Computed values

When the (100) surface of FeB-type TiSi (16.3 Å film) is calculated with DFT-PBE, the surface energy σ is 2.33 J m⁻².
We ran DFT-PBE on the (001) surface of α-cristobalite GeO2 in P41212 (7.3 Å film) and found that its surface energy σ is 1.41 J m⁻².
When the (110) surface of MnFeB8 in P2/m (5.0 Å film) is calculated with DFT-r2SCAN (remark: doubtful: it includes the strain energy of another functional's geometry), the surface energy σ is 1.88 J m⁻².
When the (11-20) surface of Al2PAs in R3m (3.9 Å film) is calculated with SevenNet-0 (machine-learned potential), the surface energy σ is 0.56 J m⁻².